Na(110) on ZrO2(100) (polar orthorhombic hafnia structure) by r2SCAN+rVV10 (remark: this method failed a lab check: a work of adhesion's change between two substrates) -> work of separation 0.890 J/m², work of adhesion (at most twice the metal's surface energy) 0.526 J/m², contact angle 0 degrees
vertical SnO/BiOI heterostructure of monolayers by r2SCAN+rVV10 with HSE06 band edges (remark: this method failed a lab check: barrier for holes) -> hole barrier from the lower sheet into the upper -0.684 eV
bilayer LiAlP2S6 by r2SCAN+rVV10 (remark: this method failed a lab check: work of separation) -> work of separation 0.215 J/m²
P6/mmm LaZn5(10-10) on Fm-3m Au(100) by r2SCAN+rVV10 -> work of separation 2.93 J/m², shortest distance across 2.47 Å, contact potential -1.12 eV
cubic Nb(110) grown on rhombohedral Sb(011̄5), coincidence cell 4 by r2SCAN+rVV10 -> work of separation 2.53 J/m², shortest distance across 2.73 Å, contact potential 0.546 eV
hexagonal Zr₂N₂S(0001)/rhombohedral Sr₃V₂O₈(0001) by r2SCAN+rVV10 with HSE06 band edges -> valence offset (film less substrate) 2.77 eV, conduction offset (film less substrate) -1.03 eV
cubic LaAlO₃(110) grown on orthorhombic Si₂N₂O(110) by r2SCAN+rVV10 -> work of separation 2.01 J/m², shortest distance across 1.65 Å, interface dipole -0.880 eV
Cr on InP(110) by r2SCAN meta-GGA -> interface energy 1.00 J/m²
trigonal Ti₆O(0001) grown on orthorhombic TiGe₂(010) by r2SCAN+rVV10 -> work of separation 3.82 J/m², shortest distance across 2.55 Å, contact potential 0.0650 eV
cubic YZn(111) grown on tetragonal Pa(101), coincidence cell 2 by r2SCAN+rVV10 -> work of separation 2.27 J/m², shortest distance across 2.79 Å, contact potential 0.100 eV
vertical MoSe₂/PdSe₂ heterostructure of monolayers by r2SCAN+rVV10 -> binding energy 16.1 meV/Å², spacing 3.36 Å, interface dipole -0.0295 eV
orthorhombic GeSe(001) grown on monoclinic Cu₂GeSe₃(010) by r2SCAN+rVV10 -> work of separation 0.451 J/m², shortest distance across 2.40 Å, interface dipole 0.0285 eV